hexagonal GaN, Al-for-Ga substitution paired with a Zn-for-Ga substitution (AlGa–ZnGa), charge 0, spin 1/2, about C1 symmetry, nucleus: Ga with 4 N at 1.93 to 1.96 Å, 1.95 Å from the atom with the most spin, the 2nd highest in isotropic coupling's size of 3 such by r²SCAN on HSE06 geometries → quadrupole coupling eQVzz/h of ⁶⁹Ga 10.9 MHz, net spin on the atom (in its Voronoi cell) -0.005 electrons